Calculated properties

[r2SCAN] CoNiAl2 [P4/mmm], (110) surface, 9.9 Å film: work function = 4.88 eV
[PBEsol] Si3C [R3m], B-on-C substitution, 11.1% B: density of states within about 0.4 eV of the Fermi level = 0.212 states/eV per atom
[r2SCAN+rVV10] CeB6 [Pm-3m], La-on-Ce substitution, 1 in 4 (remark: doubtful: it includes the strain energy of another functional's geometry): substitution energy = -0.41 eV
[PBEsol] Y2O3 [P6/mmm], neutral Y-site vacancy, 30-atom cell: mean outward shift of the defect site's first shell of neighbours = 0.143 Å, largest shift of a host atom = 0.266 Å
[HSE06@PBE] GaCl2 [Pnna], (001) surface, 4.7 Å film: calculated band gap = 5.20 eV
[r2SCAN] WAlN2 [P3m1], (11-20) slab, 7.4 Å film: work function = 3.58 eV
[PBE] CeRh2P2 [P4/nmm]: density of states within about 0.2 eV of the Fermi level = 1.129 states/eV per atom
[r2SCAN+D3(BJ)] CaCuP [P63/mmc] (remark: doubtful: the average over energy may be far from the value at the Fermi level itself, and can even change the other way): density of states within about 0.4 eV of the Fermi level = 0.163 states/eV per atom
[PBE] IrPd2 [Cmmm], (010) slab, 5.8 Å film: surface energy = 2.40 J/m²
[PBEsol] IrNiGaBi [Pmn21], (100) slab, 3.9 Å film: surface energy = 0.94 J/m²
[r2SCAN] SnSi2Ge3 [P3m1], (11-20) slab, 6.0 Å film, hydrogen-capped: electron affinity = 3.12 eV
[SCAN] Al7Te10 [R32], neutral interstitial Li atom, 34-atom cell: calculated widest gap near the Fermi level = 1.815 eV, calculated gap between filled and empty levels = 0.000 eV